| Compound | Symmetry | System | Functional | Remark | Result |
|---|---|---|---|---|---|
| rhodium aluminide (RhAl) | Pm-3m, No. 221 | Ca diffusing by the vacancy mechanism, substituting for Rh, as a complex with a vacant Rh site | r2SCAN | not checked against measurements; an upper bound; activation energies built on it missed their lab check | 3D migration barrier 3.64 eV; highest transition-state energy among the impurity hops, referenced to the ground-state impurity–vacancy complex 1.86 eV |
| diffusion of the pair of substitutional Ru and a vacancy on Cu sites along the (211) twin boundary in θ-CuAl2 | - | - | RPBE | not checked against measurements; a path might leave an antisite behind; may depend on the cell's width; a lower path may exist | E_m along [01-1] 1.66 eV; migration energy barrier for the in-plane direction perpendicular to [01-1] 1.66 eV; migration barrier along the easiest direction, referenced to bulk -0.11 eV; migration barrier in the easiest direction minus the bulk's, plus the segregation energy -0.71 eV |